With r2SCAN+rVV10, we obtain for Hg2SnF6 [P-1, no. 2] a ρ of 7.33 g cm⁻³ and a crystal binding energy relative to isolated atoms of 3.30 eV/atom.
Calculations on Tl2Ba3N4 [Pnna, no. 52] with HSE06 yield a computed minimum direct band gap of 1.56 eV and a computed E_g^SOC of 1.51 eV.
With r2SCAN, we obtain for YAlSi [I4_1md, no. 109] a ρ of 3.93 g cm⁻³, a ΔE vs. competing phases of -11 meV atom⁻¹, a crystal binding energy relative to isolated atoms of 4.80 eV/atom and an electronic DOS g(E_F) of 0.07 per eV per atom.
Calculations on half-Heusler TiCoSb [F-43m] with r2SCAN yield a max-to-min anisotropy ratio of the phonon thermal conductivity at room temperature from r²SCAN BTE calculations of 1.00, a smallest eigenvalue of the κ_L tensor at room temperature (r2SCAN-BTE) of 24.99 W/(m·K), an average frequency-normalised phonon linewidth at room temperature (Boltzmann transport, r2SCAN) of 0.4 %, a highest principal lattice thermal conductivity (LTC) at room temperature from an r2SCAN phonon BTE calculation of 24.99 W/(m·K), a MFP below which phonons contribute 50% of κ_lat at room temperature (r²SCAN, BTE) of 88.5 nm and a r2SCAN-BTE orientationally averaged lattice thermal conductivity at room temperature in the isotopically pure limit of 25.57 W/(m·K).